Calculated properties

r²SCAN+rVV10 run on monoclinic Cs₃MoSe₃ (No. 12) finished: theoretical band gap = 1.03 eV
HSE06 hybrid DFT run on trigonal AgGaMo₂O₈ (No. 164) finished: theoretical band gap = 4.61 eV
r2SCAN meta-GGA run on orthorhombic RbLiAmO₃ (No. 63) finished: degree of spin polarization of the current = 100 %
r2SCAN meta-GGA run on orthorhombic Ti₂Rh₅Ga (No. 55) finished: Re εr at 633 nm wavelength = 19, ε″(633 nm) = 36
r2SCAN meta-GGA run on tetragonal Rh₂Ir (No. 139) finished: 400–700 nm absorption cross section per volume of a sphere in water in the small-particle limit = 6.3 μm²/μm³, 700–1350 nm absorption cross section per volume of a sphere in water in the small-particle limit = 1.6 μm²/μm³
r2SCAN meta-GGA run on monoclinic Rh₈PdPt₂ (No. 12) finished: unscreened Drude plasma frequency ħω_p = 6.93 eV, minimum Drude plasma frequency over polarization directions = 6.52 eV, lowest plasmon excitation energy = 8.56 eV, plasmonic FOM (−Re ε/Im ε) at 633 nm = 1.2, total solar absorptance of an opaque surface = 16 %, visible light transmittance of a 10 nm film = 12 %
r2SCAN meta-GGA run on Pd3Pt5 (R-3m) finished: bulk modulus = 235 GPa
r²SCAN+rVV10 shifted to the HSE06 gap run on triclinic trichlorobiphenyl (No. 2) finished: long-wavelength limit of the optical refractive index n∞ = 1.87, electronic dielectric constant = 3.51, index of refraction n for 589 nm light = 1.94, birefringence Δn at long wavelengths = 0.444, double refraction for 589 nm light = 0.517, Abbe value = 18